DFT (LDA) run on TiNbNi2Zn2 (P-3m1), at 20 gigapascals (remark: doubtful) finished: electronic density of states near the Fermi level (within about 0.2 eV) = 0.376 states/eV per atom
optB88-vdW run on Pb3GeS3Se (Pmmm) (remark: doubtful: it includes the strain energy of another functional's geometry) finished: heat of formation = -0.6 eV per atom